First-principles data

Within r2SCAN+rVV10 with HSE06 band edges, fcc nickel(110) on top of rhombohedral boron(11-20), lattice match 3 (remark: this method failed a lab check: a barrier's change between two metals on one substrate) is found to have an electron Schottky barrier of 2.11 eV and a hole Schottky barrier of -0.0568 eV.

Within r2SCAN+rVV10, L10 NbIr(100) on top of trigonal lanthanum oxide (0001), lattice match 3 is found to have a shortest interatomic distance across the interface of 2.10 Å and an interface dipole (ID) of 2.07 eV.

Within r2SCAN+rVV10 with HSE06 band edges, P-6m2 WC(10-10) on F-43m GaN(100) (remark: this method failed a lab check: a barrier's change between two metals on one substrate) is found to have an electron Schottky barrier of 0.819 eV and a hole Schottky barrier of 2.19 eV.

Within r2SCAN+rVV10, cubic TiW(111) [bcc (111)] on top of hexagonal silicon nitride (0001) is found to have a shortest interatomic distance across the interface of 1.98 Å and an interface dipole (ID) of -0.630 eV.

Within r2SCAN+rVV10 with HSE06 band edges, a tetragonal RuIn<sub>3</sub>(101)/cubic germanium(110) heterostructure is found to have a valence-band offset (film minus the substrate) of -0.293 eV and a conduction-band offset (film minus the substrate) of -0.405 eV.

rhombohedral Hf<sub>2</sub>Y<sub>2</sub>N<sub>3</sub> (space group R-3m, no. 166) was studied in r2SCAN, where its lattice mismatch strain on ZnO(0001) (best symmetry-preserving match) equals 2.9 %, its minimal coincident interface area (MCIA) with ZnO(0001) at 2% tolerance equals 118 Å², its epitaxial strain on ZnO(0001) (best simple symmetry-preserving lattice match) equals 2.9 % and its misfit strain for the best simple lattice match to ZnO(0001) equals 2.9 %.

Im-3m Nb(100) on Fm-3m NaF(100) was studied in r2SCAN+rVV10 (remark: this method failed a lab check: work of separation), where its interface separation energy equals 0.928 J/m².

trigonal AlGaN<sub>2</sub>(11-20) surface (space group P3m1, no. 156) was studied in r2SCAN+rVV10, where its surface energy per unit area equals 2.4 J/m².

Within r2SCAN, Ta3Ag on amorphous ZrO2 (remark: a learned potential made the glass; this method failed a lab check: effective work function on HfO₂) is found to have an effective work function of the metal on the dielectric of 3.90 eV.

orthorhombic iridium monosilicide (101) on top of hexagonal vanadium aluminum carbide (0001), lattice match 2 was studied in r2SCAN+rVV10, where its interface separation energy equals 4.73 J/m², its shortest interatomic distance across the interface equals 2.33 Å and its contact potential difference Φ(film) − Φ(substrate) equals 0.186 eV.

Within r2SCAN+rVV10, tetragonal yttrium disilicide (001) on top of tetragonal zirconia(001) is found to have a shortest interatomic distance across the interface of 1.77 Å and an interface dipole (ID) of 0.314 eV.

a hexagonal barium nickelate (10-10)/monoclinic tantalum pentoxide (100) heterostructure was studied in r2SCAN+rVV10 with HSE06 band edges, where its valence-band offset (film minus the substrate) equals 0.694 eV and its conduction-band offset (film minus the substrate) equals -0.795 eV.